## hydroxyl-terminated monoclinic HfO2(-111) with 2.3 terminal and 2.3 bridged OH per nm², band of the bend of OH bonded to two Hf (mixed with the Hf-O stretch of OH bonded to two Hf; the 4th highest in wavenumber of 4 such; one mode per cell) at the reacting site after the step (O)2HfCl2* + H2O → (O)2HfCl(OH)* + HCl (earlier: HfCl4 binds at O-H and loses Cl as HCl, then the grafted group loses Cl as HCl to another O-H), 1.3 nm² surface cell
rev-vdW-DF2 results
remark: such values missed their lab check in r2SCAN+rVV10; the product may have lower forms; less sure, as it couples to atoms that were held
band position (harmonic approximation): 612 cm-1

## amorphous mixed oxide of indium, gallium and zinc in the atomic proportions 2:1:3, O atom (bonded to 1 In and 2 Zn; to 2 In and 2 Zn without the defect; 2.28 Å from the defect) at an O vacancy holding two H (charge +2; as one H on metal and a hydroxyl; the missing O was bonded to 1 Ga and 3 Zn; nearest metals Zn at 1.9 Å, Zn at 2.0 Å, Zn at 2.3 Å, Ga at 3.1 Å and Zn at 3.4 Å)
r²SCAN results
remark: such values missed their lab check; a learned potential made the glass
¹⁷O C_Q: 3.58 MHz
quadrupolar asymmetry parameter ηQ: 0.27

## a layer of atomic H on the Ni-terminated δ-Ni2Si(100) surface, axes b < a < c, 9.6 H atoms/nm²
BEEF-vdW on rescaled rev-vdW-DF2 geometries results
remark: the same calculation in rev-vdW-DF2 missed its lab check on pure metals; the clean slab may be magnetic; metastable, as a structure with two adatoms bonded lies lower
average adsorption energy per H atom with respect to ½ H2(g), negative for exothermic adsorption: -0.08 eV

## reaction Ir(MeCp)(cod)* → Ir(cod)* + (MeCp)* on Ir(211) precovered with 5.5 H per nm², 1.82 nm² cell, cod: 1,5-cyclooctadiene
harmonic transition-state theory on RPBE//rev-vdW-DF2 results
remark: an adsorbate's ring lies on the surface, and has nearly left its metal; may be too fast, as any rise to the separated fragments isn't counted; the reactant is unbound in this method, so this means little
log10 kf(200 °C) in s⁻¹: 11.8
log10 kf(300 °C) in s⁻¹: 11.9
log10 kf(400 °C) in s⁻¹: 11.9

## reaction 1/2 [Cu(Me-amd)]2(g) + 5/2 H2O2(g) → Cu(s) + CH3NC(CH3)NCO(g) + 4 H2O(g), Me-amd: N,N'-dimethylacetamidinate
ωB97M(2) with measured sublimation enthalpies results
remark: the same calculation in ωB97M-V missed its lab check
ΔHr at 298 K: -7.46 eV

## baddeleyite (O2Zr), (Mg_Zr + H_i) complex, charge 0, spin 1/2, about C1 symmetry, nucleus: Mg with 6 O at 2.05 to 2.35 Å and 1 H at 2.12 Å, part of the defect, 2.56 Å from the atom with the most spin
r²SCAN on HSE06 geometries results
remark: this charge is never the stable one; the isotropic part lacks core polarization
isotropic part of the ²⁵Mg hyperfine tensor: 1.79 MHz
anisotropic ²⁵Mg hyperfine coupling constant b (A∥ = a + 2b): -0.21 MHz

## amorphous Ga-Zn oxide (Ga:Zn = 5:1), Ga atom (bonded to 4 O; to 5 O without the defect; 3.76 Å from the defect) at an O vacancy holding two H (charge 0; as two H on metals; the missing O was bonded to 3 Ga; nearest metals Ga at 1.7 Å, Ga at 1.9 Å, Ga at 2.0 Å, Ga at 3.2 Å and Zn at 3.2 Å)
HSE06 on r²SCAN geometries results
remark: such values missed their lab check; a learned potential made the glass; includes a lasting rearrangement of the glass
⁷¹Ga quadrupolar coupling constant C_Q: 13.8 MHz

## cubic boron arsenide, Er-for-B substitution, under the most favourable growth conditions for the dopant, Δμ_Er = -3.52 eV and Δμ_B = -0.24 eV relative to the elemental phases
r²SCAN with HSE06 band edges results
remark: not converged with the cell's size; the guest's 4f shell is frozen; not checked against measurements
defect formation energy at the valence band maximum (q = +2): 6.17 eV
defect formation energy at the valence band maximum (q = +1): 6.49 eV
defect formation energy at the valence band maximum (q = 0): 7.05 eV
formation energy with the Fermi level at midgap: 7.05 eV

## amorphous mixed oxide of indium, gallium and zinc in the atomic proportions 5:1:6, O atom (neighbours Zn at 1.90 Å (which has 4 O), Zn at 1.90 Å (4 O), Zn at 2.00 Å (4 O), Zn at 2.05 Å (4 O)), pristine, quenched model 6
r²SCAN results
remark: not checked against measurements; a learned potential made the glass
O 1s XPS binding energy shift (initial-state approximation) referenced to the mean of all O sites in the defect-free film: -0.05 eV

## wurtzite GaN (P63mc), P on N's site next to interstitial F, net spin 0 μB at charge +3 and 1 μB at charge +2, in a metastable form at charge +2
HISS results
remark: it has rearranged away from the named sites; one charge is never the lowest (negative U); such barriers missed their lab check, and real ones can be far lower
classical barrier to hole trapping by the defect in charge state +2, from configuration-coordinate curves: 0.62 eV

## amorphous indium-zinc oxide (5:1 In:Zn), O atom (bonded to 2 In and 1 Zn; 3.18 Å from the defect) at an O vacancy (charge +2; the missing O was bonded to 3 In; nearest metals In at 2.3 Å, In at 2.5 Å, In at 3.2 Å, In at 3.6 Å and In at 3.7 Å)
HSE06 on r²SCAN geometries results
remark: such values missed their lab check; a learned potential made the glass; includes a lasting rearrangement of the glass
¹⁷O C_Q: 3.80 MHz

## amorphous In-Ga-Zn oxide (In:Ga:Zn = 1:2:1), O atom (bonded to 2 Ga and 1 Zn at 1.83 to 1.90 Å), defect-free, quenched sample 7
r²SCAN results
remark: such values missed their lab check; a learned potential made the glass
¹⁷O C_Q: 5.83 MHz
quadrupolar asymmetry parameter ηQ: 0.45